Computed values

compound; space group; system; theory; remark; energy of formation [eV]
CaIn₆Sn; P4/mmm; neutral indium-site vacancy (site 2 of 2), 32-atom cell, from the pure elements; r2SCAN+SOC; doubtful: it includes the strain energy of another functional's geometry; 0.50